First-principles data

## AcSnO (P4/nmm), (102) surface
r2SCAN meta-GGA results
work function: 2.68 eV